isolated neutral Ga–Sr atom pair, lowest electronic state found, relative to the separated-atom limit; scalar-relativistic MP2 (remark: not checked against measurements); pair potential V(r) at r = 1.5 Å 21.05 eV; pair potential V(r) at r = 1.6 Å 15.09 eV; pair potential V(r) at r = 1.8 Å 7.978 eV; pair potential V(r) at r = 2 Å 4.091 eV; pair potential V(r) at r = 2.2 Å 1.946 eV; pair potential V(r) at r = 2.4 Å 0.807 eV
sandwich of non-crystalline SiO2 between molybdenum (110) slabs enriched in oxygen by 1.8 atoms per nm², O atom (bonded to 1 Si at 1.66 Å and 2 Mo at 2.11 to 2.29 Å; 1.7 Å into the amorphous SiO2 from the electrode's outer plane) in a stack; r²SCAN (remark: one small model of the interface; the stack has a lower, rebuilt form); ground-state net Bader charge on the oxygen atom -1.45 e; number of extra electrons on the core-ionised atom in bands within approximately 1 eV of the Fermi level -0.03
the reaction CH3CH2CH3* → CH3CH2CH2* + H* on Al/Ni-terminated NiAl(110); rev-vdW-DF2 (remark: this method missed its lab check); activation energy from the adsorbed reactant 1.34 eV; E_TS relative to the gas-phase reactant 1.06 eV
single Zn atom on freestanding GaSe monolayer with one Se vacancy in the top Se layer, transition-state structure for through-plane migration across the sheet; r2SCAN+rVV10; height above the mid-plane of the sheet -3.77 Å; Bader charge on the Zn atom 0.66 e; Hirshfeld spin moment of Zn 0.00 μ_B; net magnetic moment (spin) 0 μ_B; r_min(Zn–Se) 2.43 Å; r_min(Zn–Ga) 2.69 Å
the gas-phase ion-pair formation e⁻ + ReO2F2 → ReOF2⁺ + O⁻ + e⁻; CCSD(T)//ωB97X-D3(BJ) (remark: not checked against measurements; some of this molecule's thresholds have a large triples correction; a ground state's spin is unsure); thermodynamic threshold (T = 0 K) 13.89 eV
Si-C bond breaking by HF2⁻ in the water-solvated Si(OH)3-CH3 cluster model of a low-permittivity organosilicate, 3 extra explicit H2O, [etchant] = 1 M, associative pathway; ωB97M-V/SMD//B3LYP-D4 (remark: this method missed its lab check; B3LYP-D4 and ωB97M-V disagree, so the saddle may be misplaced); activation free energy at 25 °C (largest rise from the reactants or any earlier minimum) 148.9 kJ mol⁻¹; log10(k_Eyring/s⁻¹) per bond at 25 °C with 1 mol/L etchant -13.3; log k_2 (Eyring, per bond, k_2 in M⁻¹ s⁻¹, 25 °C, infinite dilution) -13.3
the gas-phase reaction ScF → Sc + F; a collision-limit estimate on PBE0-D3(BJ) (remark: not checked against measurements; a ground state's spin is unsure); upper limit of log10 k∞ (k∞ in s⁻¹) at 200 °C -50.0; upper limit of log10 k∞ (k∞ in s⁻¹) at 300 °C -38.5; upper limit of log10 k∞ (k∞ in s⁻¹) at 400 °C -30.4
hexagonal wurtzite ZnO(0001) surface hydroxylated with 5.6 bridge-bonded OH per nm², reaction O-H* + Hf(NMe2)4 → O-Hf(NMe2)3* + HNMe2 (first ligand exchange), slab model with a 1.08 nm² lateral cell; r2SCAN+rVV10 (remark: not checked against measurements; the polar slab has an unscreened field); reactant adsorption energy (negative if bound) -2.93 eV; ΔE_rxn from the separated reactants to the separated products -3.06 eV; energy of the adsorbed products relative to the separated reactants, before desorption -3.46 eV; energy required to desorb the gaseous product 0.41 eV
a-InGaZnO (In:Ga:Zn = 5:1:3), Zn atom (bonded to 4 O at 1.91 to 2.07 Å), undefected host, quenched structure no. 4; r2SCAN with semicore states (remark: such values missed their lab check; a learned potential made the glass); ⁶⁷Zn quadrupolar coupling constant C_Q 18.4 MHz
(111) surface of iridium with 25% of its fcc hollows occupied by oxygen in a 2×2 superstructure, Cl atom (in CH3Cl2Si; bonded to Si, and to Ir of the surface) of reacted SiMeCl3 (split into CH3Cl2Si (on Ir and O) and Cl (on Ir)), coverage = 0.98/nm2; r2SCAN ΔSCF on r2SCAN+rVV10 geometries (remark: its lab check passed, but had no case like this; other products may be lower); Cl 2p3/2 core-level binding energy (CLBE, Fermi-level reference, aligned to one measured peak) 199.14 eV
OH-terminated amorphous SiO2 (4.1 OH nm⁻²), reaction C3H9OSi* + H* → C3H10OSi at a full inhibitor layer of (diethylamino)trimethylsilane (bound by SiMe3(NEt2) + H* → SiC3H9* + C4H11N; 2.8 per nm²), 1.45 nm² of surface per supercell; transition-state theory on ωB97M-V//r2SCAN+rVV10 (remark: r2SCAN+rVV10 missed its lab check on layers' densities and losses; one patch of a glass that a learned potential made; the slab has a lower form; with estimated vibrations); E_A (Arrhenius) for volatile product desorption at 250 °C 0.61 eV; lg(k_des/s⁻¹) for gaseous product desorption, T = 250 °C 11.6
Pd on Pt's site beside a vacancy of Se in free-standing monolayer 1T-PtSe2; r2SCAN+rVV10 (remark: not checked against measurements); binding energy E_b (neutral defects, positive means attraction) 0.27 eV